Computed values

K2Zn6O7 (space group Pnnm), (110) surface / r²SCAN / E_surf 1.00 J m-2
ordered Mg₀.₈Hg₀.₂S(100) slab (space group Cmc2₁) / r²SCAN / E_surf 0.45 J m-2